Simulation summary

NbAgNa2O4 (space group #121); r²SCAN+D3(BJ); electron effective mass m* 0.64 m₀
SnBaLiNaO4 (space group #82); SCAN+rVV10; electron effective mass m* 0.43 m₀
Hg2BeSe2Te (space group #44); MGGAC; electron effective mass m* 0.13 m₀
Ge2BiSbSe5 (space group Cm); r²SCAN (remark: doubtful: the gap is so narrow that the bands may be inverted); electron effective mass m* 0.14 m₀
Mg5S4Te (space group #119); r²SCAN; electron effective mass m* 0.31 m₀
HfNa2SeO6 (space group #148); r²SCAN; electron effective mass m* 0.52 m₀
PdKCsCl4 (space group #47); PBEsol (remark: doubtful); electron effective mass m* 1.22 m₀
IrKRb2Br6 (space group #225); r²SCAN; electron effective mass m* 0.64 m₀
GaAlSe3 (space group Cc); r²SCAN; electron effective mass m* 0.24 m₀
CdCaSrAsSb (space group #36); PBEsol; electron effective mass m* 0.11 m₀
barium hexafluorotitanate (BaTiF6) (space group #225); vdW-DF-cx (remark: doubtful); electron effective mass m* 5.66 m₀
GaInCs2Se4 (space group #5); SCAN+rVV10; electron effective mass m* 0.29 m₀
ScInN2 (space group R3m); LMBJ; electron effective mass m* 0.29 m₀
SrGeO2 (space group #59); r²SCAN+rVV10 (remark: doubtful); electron effective mass m* 1.09 m₀
NbTaCa4N6 (space group #5); PBEsol; electron effective mass m* 0.49 m₀
Cu2O3 (space group Fdd2); HSE06; electron effective mass m* 1.03 m₀